Calculated properties

| compound | case | method | remark | BE(W 4f7/2) relative to the Fermi edge with single-line experimental calibration [eV] | XPS chemical shift of W 4f7/2 from the substrate component [eV] | initial-state part of BE(W 4f7/2) − BE(substrate W 4f7/2) [eV] | final-state contribution to the W 4f7/2 core-level shift relative to the substrate peak [eV] |
|---|---|---|---|---|---|---|---|
| pristine W(110) | surface W atom (bonded to 10 W, and to N of the adsorbate; 0.1 Å above the adsorbate-free surface's top heavy atom; one of 3 alike) beside intact adsorbed benzotriazole, coverage 0.88 per nm² | r2SCAN ΔSCF on r2SCAN+rVV10 geometries | its lab check passed, but had no case like this | 31.33 | -0.06 | 0.08 | -0.14 |